Ga2Rh2Sr (Fddd, no. 70) by DFT (r2SCAN) → −ε1/ε2 at 800 nm 0.00, power reflection coefficient at 800 nm 56 %, daylight transmittance at a film thickness of 10 nm 29 %, polarised reflectance contrast ΔR at 800 nm 23 points